Computed values

Within r2SCAN+rVV10 shifted to the HSE06 gap, C$_{5}$H$_{5}$BrCuIN$_{2}$ [P2$_{1}$/c] is found to have an absorption threshold for vertical transitions at α = 1 μm⁻¹ of 3.27 eV, a computed E$_{onset}$ − E$_{g}$ of 0.40 eV, an absorption threshold for vertical transitions at α = 10 μm⁻¹ of 4.08 eV, a direct optical absorption coefficient α at λ = 589 nm of 0.00 per μm and a η$_{max}$ of an ideal 0.5 μm thick solar cell (direct transitions only) of 3.5 %.